Computed values

According to r2SCAN+SOC, a neutral Y vacancy in In₃NiY₃Si₂ (P31m) (27-site supercell) has a density of states within about 0.4 eV of the Fermi level of 0.414 states/eV per atom.
According to rSCAN, Ta substituting for W (site 1 of 2) in W2Ru5Co (Amm2) (1 in 8) (remark: doubtful: it includes the strain energy of another functional's geometry) has a substitution energy of -0.4 eV.
According to PBEsol, the (110) PdCs₂S₂ surface (Cmc2₁) (10.6 Å thick) has a surface energy of 0.6 J/m².
At the HSE06 level, Rh₂CoFeAs₄ (Cc) shows a density of states within about 0.4 eV of the Fermi level of 0.267 states/eV per atom.
According to SCAN+rVV10, La2PdCu3Al4 (P-4m2) has a density of states within about 0.4 eV of the Fermi level of 0.626 states/eV per atom.
According to HSE06, Zn substituting for Al (next to 4 N) in Al3N2As (P63mc) (1 in 24) has a density of states within about 0.4 eV of the Fermi level of 0.061 states/eV per atom.
At the HSE06+D3 level, a sheet of Hf2SnS6 (P-31m) (1 layer) shows a calculated band gap of 1.7 eV.
According to HSE06, a neutral Cu vacancy (next to 1 Cu and 11 Pd) in Cu₃Pd₁₃ (Amm2) (32-site supercell) has a density of states within about 0.4 eV of the Fermi level of 0.941 states/eV per atom.
At the PBEsol level, the (001) surface of Co5Se8 (F-43m) (9.7 Å film) shows a density of states within about 0.2 eV of the Fermi level of 0.699 states/eV per atom.
At the PBEsol level, Ba3Au (Cmcm) shows a density of states within about 0.4 eV of the Fermi level of 1.246 states/eV per atom.
According to r²SCAN, a neutral Y vacancy in Lu₃YLa₂O₉ (P3m1) (60-atom cell, chemical potentials of the pure elements) has a defect formation energy of 14.1 eV.
At the r²SCAN level, the (111) surface of Ni3Sb (Pm-3m) (4.2 Å film) shows a surface energy of 1.2 J/m².
At the r²SCAN level, substitutional Pd on the Al site in chalcopyrite AlCuS₂ (1 of 8 replaced) shows a lattice constant a of 5.293 Å, a lattice constant c of 10.54 Å, a mean distance from the doped site to its 4 nearest neighbours of 2.364 Å and a change in volume per atom of 0.508 %.
At the r2SCAN+D3(BJ)-ATM level, SrBaGe₂ (Pmc2₁) shows a density of states within about 0.2 eV of the Fermi level of 0.269 states/eV per atom.
According to RS-DDH, TlHF2 (C2/m) has a calculated band gap of 6.5 eV.
According to PET-OMAD-S (machine-learned potential), AlRhHf (Pnma) has a volume of 17 Å³ per atom.
At the r²SCAN level, the (10-10) NiPtY surface (P-62m) (11.7 Å thick) shows a surface energy of 1.7 J/m².
According to SOGGA11, a neutral Fe vacancy (next to 3 Fe, 1 Mn and 8 Ni) in Ni₅Fe₃Mn₂ (P2/m) (30-site supercell) (remark: doubtful) has a spin polarisation near the Fermi level of -9.29 %, a net spin moment of the cell of 25.66 μB and a largest spin moment on one atom of 2.529 μB.
At the HSE06 level, the (100) Pd₈Mg surface (I4/mmm) (12.4 Å thick) shows a work function of 4.6 eV.
According to rVV10, the (11-20) Al₂C surface (P6₃/mmc) (9.3 Å thick) has an ionization potential of 4.2 eV.
At the PBEsol level, substitutional Si on the Al site (next to 6 Al, 2 Nb and 4 Ti) in Al₅NbTi₄ (Cm) (1 of 15 replaced) shows a substitution energy of -0.2 eV.
At the MACE-MPA-0 (machine-learned potential) level, SnGeTa₂O₆ (C2) shows a highest zone-centre vibration of the computed cell of 713.4 cm⁻¹.
At the SevenNet-l3i5 (machine-learned potential) level, a neutral Pt vacancy in Ta3Pt (Pm-3n) (32-atom cell, Ta-rich) shows a defect formation energy of 2.9 eV.
At the r²SCAN level, substitutional Cr on the Mn site in WMnO₄ (P-1) (1 of 6 replaced) shows a substitution energy of -0.8 eV.
According to PBEsol, the (100) NbTiSb surface (I4mm) (8.8 Å thick) has a surface energy of 1.9 J/m².
At the HSE06 level, the (11-20) surface of KLaSSe (R3m) (6.5 Å film) shows a calculated smallest direct gap of 2.607 eV.
At the EAM (force field) level, AgAu₄Pd₄ (I4/mmm) shows a bulk modulus of 170 GPa.
According to PBEsol, a 2D slab of Bi₂SbGaTe₆ (Pm) (1L) has a calculated band gap of 0.2 eV.
According to HSE06+D3(BJ), substitutional Sb on the Se site in Sn₃NbS₇Se (P3m1) (1 of 4 replaced) has a density of states within about 0.4 eV of the Fermi level of 0.136 states/eV per atom.
At the PBEsol level, a neutral interstitial N atom in Nb₂Ta₄HfC₇ (C2/m) (28-atom cell, chemical potentials of the pure elements) shows a defect formation energy of 3.6 eV.
At the AM05 level, the (110) MoW₂Nb₂ surface (Fmm2) (6.5 Å thick) shows a work function of 3.5 eV.
At the rVV10 level, Re₂SSeTe₂ (P-1) shows a bulk modulus of 50 GPa.